DFT results

## 2H-MoSe2 (P63/mmc) with Fe on 4.17% of the Mo sites (6.7×10²⁰ cm⁻³), bulk layered crystal, periodic array of neutral dopants, at the undoped r2SCAN+rVV10 lattice, site symmetry mm2, no spin-orbit coupling
TASK on r²SCAN+rVV10 geometries results
remark: not checked against measurements; another form is close in energy, and other methods may prefer it
energy of the conduction-band valley on the K→H line at 0.25 of its length relative to the CB minimum, undoped host: 0.033 eV
change on doping of the conduction-band valley energy at 0.25 from K to H relative to EC: -0.012 eV
depth of the K valence valley below the VBM, undoped host: 0.329 eV
shift on doping of the K hole-valley depth below the valence band maximum: 0.103 eV

## 2H-WSe2 (P63/mmc) with a substitutional Br_Se density of 6.7×10²⁰ cm⁻³ (2.08% of the Se sublattice), bulk layered material, ordered neutral dopants, lattice constants fixed at pristine r2SCAN+rVV10 values, SOC neglected
HSE06 on r²SCAN+rVV10 geometries results
remark: not checked against measurements; its carriers are neither clearly free nor bound
energy of the conduction-band valley on the K→H line at 0.25 of its length relative to the CB minimum, undoped host: 0.256 eV
change on doping of the conduction-band valley energy at 0.25 from K to H relative to EC: 0.080 eV
depth of the K valence valley below the VBM, undoped host: 0.190 eV
shift on doping of the K hole-valley depth below the valence band maximum: -0.010 eV

## S-doped 2H-MoSe2 (P63/mmc, 6.25% of Se sites substituted, 2.0×10²¹ cm⁻³), bulk layered material, ordered neutral dopants, lattice constants fixed at pristine r2SCAN+rVV10 values, SOC neglected
r²SCAN on r²SCAN+rVV10 geometries results
remark: not checked against measurements
energy of the conduction-band valley on the K→H line at 0.25 of its length relative to the CB minimum, undoped host: 0.179 eV
change on doping of the conduction-band valley energy at 0.25 from K to H relative to EC: -0.018 eV
depth of the K valence valley below the VBM, undoped host: 0.323 eV
shift on doping of the K hole-valley depth below the valence band maximum: 0.036 eV